With DFT (r2SCAN), we obtain for BaPbNCl (Pmm2) (at 1.5 GPa) a lattice constant a of 3.750 Å, a lattice constant b of 5.628 Å, a lattice constant c of 4.980 Å, a density of 6.225 g/cm³, a mean distance to the nearest neighbour of 2.593 Å and a shortest distance from Pb to its first shell of neighbours of 2.312 Å. With PET-OMAD-S (machine-learned potential), we obtain for tetragonal TiSiSe (P4/nmm) a bulk modulus of 117 GPa. With LAK, we obtain for triclinic Pb<sub>5</sub>GeO<sub>8</sub> (P-1) (-2% biaxial strain parallel to (001)) (remark: doubtful) a hole mass (harmonic mean over directions) of 1.414 m_e. With DFT (PBEsol), we obtain for tetragonal Pt<sub>5</sub>Al (P4/mmm) a bulk modulus of 258 GPa.